{"formula": "GaAu3Ag2", "sg": "C2/c, no. 15", "xc": "r2SCAN", "B0 [GPa]": 120}
{"formula": "Mo2Na2O7", "sg": "Cmce, no. 64", "xc": "r2SCAN", "B0 [GPa]": 51}